DFT results

When ZnAuRh (space group #194) is calculated with HSE06, the calculated band gap with spin-orbit coupling is 0.00 eV.